Simulation summary

a shorted capacitor of wurtzite Al0.67Sc0.33N (0001) between Pt(111) electrodes (8 cation planes thick, ordered alloy with zigzag chains of the rarer cation, fcc Pt strained to fit the film, abrupt single-domain model, with 1 N removed and 1 O added for each outermost cation at its top interface, polarized away from the top interface, at the interface that the polarization points away from) was studied in r²SCAN+rVV10 (remark: not checked against measurements), where its areal density of contacts from the film's Sc to the electrode's Pt equals 10.9 per nm², its shortest length of contacts from the film's Sc to the electrode's Pt equals 2.62 Å and its mean length of contacts from the film's Sc to the electrode's Pt equals 3.15 Å.